Simulation summary

r2SCAN+D3(BJ)-ATM gives a neutral Y vacancy (VY) in cubic YZrMo4 intermetallic [F-43m, cubic] (24-atom cell, from the pure elements) an E_f of 5.07 eV. DD-r2SCANH predicts that Bi substituting for S (site 2 of 2) in La2S3 [C2/m] (5.56% Bi) has a calculated max. energy gap near EF of 1.610 eV, a calculated E_gap (HOMO-LUMO) of 1.610 eV, a net magnetic moment of the simulation cell (spin only) of 1 μB and a maximum local spin moment of 0.540 μB. In experiments on undoped La2S3 (phase not stated), the band gap is 2.91 eV. r²SCAN predicts that trigonal BaSrZn2SiSn(11-20) [P3m1, trigonal] (6.7 Å film) has a surface formation energy of 0.87 J m-2. r2SCAN+D3(BJ) gives orthorhombic Ca2MgAsSb(100) [Cmc21, orthorhombic] (4.4 Å film) a surface formation energy of 0.88 J m-2. PBEsol gives the (110) surface plane of tetragonal MgYPd2 intermetallic [P4/mmm, tetragonal] (4.8 Å film) a DOS within ~0.2 eV of EF of 0.609 states/eV per atom. r2SCAN+SOC gives orthorhombic titanium niobium silicide TiNb2Si6(001) [C222, orthorhombic] (19.7 Å film) a DOS within ~0.2 eV of EF of 0.475 states/eV per atom. HSE06 predicts that monoclinic AcCN2F [P21/m, monoclinic] has a calculated VBM–CBM gap of 4.72 eV. r²SCAN gives As incorporated on the Sn sublattice (AsSn) in monoclinic iridium tin selenide IrSnSe [P21/c, monoclinic] (1 in 12) a substitution energy E_sub of 0.62 eV. r²SCAN predicts that tetragonal ScSbTe(100) [I4/mmm, tetragonal] (10.3 Å film) has an electron work function of 4.60 eV. r2SCAN+SOC predicts that tetragonal barium zinc antimonide BaZn2Sb2 [P4/nmm, tetragonal] (remark: doubtful: it includes the strain energy of another functional's geometry) has a ΔHf of -0.55 eV atom⁻¹. HISS gives the (10-10) surface plane of rhombohedral MoPd3 intermetallic [R-3m, rhombohedral] (7.9 Å film) an electron work function of 4.65 eV. r²SCAN gives WCo2Ni [I-4m2] an a of 3.587 Å, a cell parameter along the c axis of 7.254 Å, a density ρ of 12.82 g cm⁻³, an average nearest-neighbor distance of 2.537 Å and a closest atom–atom distance of 2.537 Å. r²SCAN predicts that orthorhombic titanium telluride Ti5Te [Cmmm, orthorhombic] has an a of 4.018 Å, a lattice parameter b of 13.18 Å, a cell parameter along the c axis of 4.006 Å, a density ρ of 5.743 g cm⁻³, an average nearest-neighbor distance of 2.837 Å and a closest atom–atom distance of 2.837 Å. rVV10 predicts that a nanosheet of trigonal CoS2O6F2 [P-3, trigonal] (1 layer) has an electron affinity of 5.76 eV. HSE06 gives monoclinic lithium thallium zinc selenide LiTlZnSe2 [C2/m, monoclinic] a closest atom–atom distance of 2.490 Å. r²SCAN predicts that Ni substituting for Mn (next to 4 Al and 8 Mn) in Mn2FeAl [P4mm] (1 in 16) (remark: doubtful) has a substitution energy E_sub of -0.46 eV. PBEsol+SOC gives a (001) surface slab of Ru2Co3 intermetallic (about 13 Å thick ({110} on the underlying cubic axes)) a DOS within ~0.2 eV of EF of 1.505 states/eV per atom, a maximum local spin moment of 1.421 μB and a maximum magnitude of the site-projected orbital moment of 0.072 μB. optB88-vdW gives Ta substituting for Sb in Cu3SbS4 [Pmn21] (1 in 4) (remark: doubtful: it includes the strain energy of another functional's geometry) a substitution energy E_sub of -3.06 eV. r²SCAN predicts that tetragonal ZrTiFe2Ir2Al2 [P-4m2, tetragonal] has an a of 4.284 Å and a cell parameter along the c axis of 6.084 Å. HISS predicts that As incorporated on the Se sublattice (AsSe) in orthorhombic TiSnS3Se [Imm2, orthorhombic] (1 in 6) has a DOS within ~0.4 eV of EF of 0.126 states/eV per atom. PBEsol predicts that trigonal Cd6Se5Te [P31m, trigonal] has an elastic stiffness coefficient c13 of 36.34 GPa, an elastic stiffness coefficient c33 of 81.73 GPa, an elastic stiffness coefficient c44 of 12.74 GPa, a polycrystalline Poisson's ratio ν (Hill average) of 0.366, a longitudinal wave velocity of the polycrystalline aggregate of 3.510 km/s and a transverse acoustic velocity vT in polycrystalline form of 1.613 km/s. SevenNet-l3i5+D3(BJ) (machine-learned potential) gives cubic calcium tin oxide Ca6Sn2O [Fm-3m, cubic] a longitudinal wave velocity of the polycrystalline aggregate of 4.660 km/s, a transverse acoustic velocity vT in polycrystalline form of 2.716 km/s and a Debye temperature from elastic wave velocities of 304.5 K. PBEsol gives triclinic ZnHgGe2P3As [P1, triclinic] an effective mass of electrons of 0.04 m₀. PBEsol gives tetragonal BaCa2Mg intermetallic [P4mm, tetragonal] a lowest zone-centre optic mode frequency (negative when imaginary) of 74.97 cm^-1.